Computed values

r2SCAN run on TiRuSi in Pnma, (001) surface, ending in Ti over Si finished: work function Φ = 3.50 eV